DFT results

Compound & System & Method & Highest occupied level of the slab (after the step, with any gaseous product gone, relative to vacuum) [eV] & Lowest unoccupied level of the slab (after the step, with any gaseous product gone, relative to vacuum) [eV] & Change in the cell's outward dipole (after the step, with any gaseous product gone, from the surface before the step) [e Å] \\
\hline
α-quartz SiO2(10-10) with 7.6 vicinal silanols per nm² & etch step (*O)3Si(OH) + HCl(g) → (*O)3SiCl + H2O(g) (HCl replacing OH), 1.31 nm² cell & r2SCAN+rVV10 & -8.26 & -2.05 & 0.00 \\